Calculated properties

* Al3Sc (scandium trialuminide), A-type step on the (111) surface, L12 structure, unreconstructed, one layer high, from the vicinal (223) surface with terraces 11.6 Å wide, lowest-energy edge termination in PBEsol at midway chemical potentials, whose least coordinated atom is Sc with 7 neighbours, with 0.33 more Sc atoms per period than the crystal and its terraces would have, for the Sc atom with 9 neighbours within 3.46 Å: DFT (PBEsol) atomic shift from the bulk-truncated position perpendicular to the vicinal plane (positive toward the vacuum) -0.05 Å, mean bond-length relaxation (d − d_bulk)/d_bulk -0.8 %, centroid of the occupied d-projected DOS with respect to E_F -1.32 eV
* am-Al2O3 with a surface F concentration of 7.2 at./nm², F atom (in F6Mo; bonded to Mo, and to Al of the surface; one of 4 alike) of reacted MoF6 (turned into F6MoO (with O from the slab, on Al)), surface coverage 0.90 nm⁻²: r2SCAN on r2SCAN+rVV10 geometries (remark: one small patch, and a learned potential made the glass; the surface is metastable, as it has a lower form; other products may be lower) Bader charge on F in the ground state -0.71 e, Bader charge of F with the core hole (hole charge included) -0.02 e, core-hole-induced increase in the adsorbate's Bader electron count (overestimates CT) 0.22, range of initial-state F 1s core-level shifts among like atoms (max − min) 0.64 eV